B2GP-PLYP-D3(BJ)//ωB97X-D3(BJ) predicts that the gas-phase dissociative electron attachment e⁻ + TeMe(CF3) → Te(CF3) + CH3⁻ (remark: not checked against measurements) has a thermodynamic threshold energy at 0 K of 2.33 eV.
optB88-vdW//rev-vdW-DF2 predicts that W(C₂H₅)F₄(a) → WF₄(a) + C₂H₅(a) on the tungsten (110) surface (remark: the same calculation in rev-vdW-DF2 missed its lab check) has an E_TS − E_IS, with the adsorbed reactant as initial state of 0.29 eV.
PBEsol on r2SCAN+rVV10 geometries gives a (001)-stacked superlattice of MgO and BeO, both in the sodium chloride structure (4 and 2 cation planes in turn, stress-free, space group Pmn21, pseudocubic axes a ≤ b) (remark: not checked against measurements; the rock-salt cell is probably only metastable) a mean Z*_aa(O) of -1.94 e, a mean Born charge of oxygen in the b direction of -1.94 e and a mean Z*_cc(O) of -1.99 e.
RPBE//r2SCAN+rVV10 gives the reaction AlCl3(PMe3)2* + 3 H* (on O) → Al vacancy holding 3 H + AlCl3(PMe3)2(g) at a top Al atom (originally bonded to 3 O) on bare a-Al₂O₃ slab (1.11 nm² cell) (remark: not checked against measurements; a state may be metastable; one patch of a glass that a learned potential made) an energy required for desorption of the etch product of -0.42 eV.